Task: estimate the HSE06 ΔSCF on r2SCAN+rVV10 geometries result for a surface Ga atom (bonded to 3 As, and to F of the adsorbate; 0.2 Å below the adsorbate-free surface's top heavy atom) beside reacted F2 (split into F (on As) and F (on Ga)) on bare GaAs(110) (coverage 0.74 per nm²) (remark: its lab check passed, but had no case like this; other products may be lower).
Answer: core-level Ga 2p3/2 binding-energy shift (relative to the substrate's own line) -0.02 eV

Q: What does PBEsol ΔSCF on r2SCAN+rVV10 geometries give for a surface Ga atom (bonded to 5 O, and to O of the adsorbate; 1.8 Å below the adsorbate-free surface's top heavy atom) beside the adsorbed product of the step O-GaEt2* + N2O → O-GaEt(OEt)* + N2 (earlier: GaEt3 binds at O-H and loses Et as C2H6) on hydroxylated β-Ga2O3(010), with 5.8 terminal OH and 5.8 bridging OH per nm² (coverage 0.73 per nm²) (remark: its lab check passed, but had no case like this; the product may have lower forms)?
A: The core-level Ga 2p3/2 binding-energy shift (relative to the substrate's own line) is -0.14 eV.